Q: What does PBE+D3(BJ) give for W4Se7Te in P3m1?
A: The hole effective mass mh* harmonically averaged over directions is 1.189 m0.

Q: What does LDA give for ScAlN2 in Pna21 (-0.75% biaxial strain in the (100) plane)?
A: The hole effective mass mh* harmonically averaged over directions is 0.769 m0.

Task: estimate the LDA result for Cr2NaK3O8 in P-3m1, trigonal (+1% uniaxial strain along [0001]) (remark: doubtful).
Answer: hole effective mass mh* harmonically averaged over directions 4.065 m0

Task: estimate the r²SCAN result for Mg3Si2GeN6 in P31m, trigonal (remark: doubtful).
Answer: hole effective mass mh* harmonically averaged over directions 1.000 m0